EAM (force field) run on Cu₆Ta₇ (space group No. 166) finished: elastic constant C44 = 13.25 GPa, polycrystalline Poisson's ratio ν (Hill average) = 0.395, polycrystalline P-wave velocity = 3.501 km/s, polycrystalline shear wave velocity = 1.457 km/s, Debye temperature derived from elastic moduli = 199.3 K
rigid-ion Morse (force field) run on O₆SiSnZn₂ (space group No. 146) finished: elastic constant C44 = 88.97 GPa, polycrystalline Poisson's ratio ν (Hill average) = 0.308, polycrystalline P-wave velocity = 7.414 km/s, polycrystalline shear wave velocity = 3.905 km/s, Debye temperature derived from elastic moduli = 606.2 K
PET-OMat-S (machine-learned potential) run on Co₇Ir₂Ni (space group No. 156) finished: elastic constant C44 = 87.89 GPa, polycrystalline Poisson's ratio ν (Hill average) = 0.272, polycrystalline P-wave velocity = 5.319 km/s, polycrystalline shear wave velocity = 2.979 km/s, Debye temperature derived from elastic moduli = 432.9 K
DFT-PBEsol run on In₃NP₂ (space group No. 156) finished: elastic constant C44 = 28.05 GPa, polycrystalline Poisson's ratio ν (Hill average) = 0.323, empirically predicted hardness HV = 4.686 GPa, polycrystalline P-wave velocity = 4.725 km/s, polycrystalline shear wave velocity = 2.417 km/s, Debye temperature derived from elastic moduli = 288.1 K